Simulation summary

We ran PBE on a H_i^0 center in beta-Si3N4 (supercell of 28 atoms) and found that its largest shift of a host atom is 0.143 Å.
We ran rVV10 on a Se_i^0 center in Mo1 Se4 W1 (space group P-6m2) (supercell of 24 atoms) and found that its largest shift of a host atom is 0.330 Å.
We ran PBE on a neutral Cu interstitial in rock-salt NaCl (space group Fm-3m) (32-atom cell) and found that its largest shift of a host atom is 0.313 Å.
When a Li_i^0 center in Mg1 O6 Zn5 (space group P3m1) (supercell of 36 atoms) is calculated with PBE, the largest shift of a host atom is 0.183 Å.
When a neutral H interstitial in Zn4S3O (space group P-43m) (32-atom cell) is calculated with PBE, the largest shift of a host atom is 0.945 Å.
We ran LDA on a neutral In interstitial in InAl2AsSb2 (space group I-4m2) (30-atom cell) and found that its largest shift of a host atom is 0.286 Å.
When a Li_i^0 center in trigonal Te (supercell of 27 atoms) is calculated with PBE+D3(BJ), the largest shift of a host atom is 0.199 Å.
We ran PBEsol on an O_i^0 center in BCT-ZnO (32-atom simulation cell, +3% equibiaxial strain parallel to (001)) and found that its largest shift of a host atom is 0.786 Å.
We ran r²SCAN+D3(BJ) on a V_N^0 center (next to 2 B) in Al1 B2 N2 P1 (space group Cm) (supercell of 36 atoms) and found that its largest shift of a host atom is 0.595 Å.
When a V_Ti^0 center in Mo1 Ti1 (space group Cmmm) (supercell of 32 atoms) is calculated with LDA, the largest shift of a host atom is 0.118 Å.
We ran PBE on a C_i^0 center in C1 Nb1 (space group F-43m) (supercell of 32 atoms) and found that its largest shift of a host atom is 0.301 Å.
When a Li_i^0 center in C1 Ge1 Si14 (space group P-4m2) (supercell of 32 atoms) is calculated with PBEsol, the largest shift of a host atom is 0.126 Å.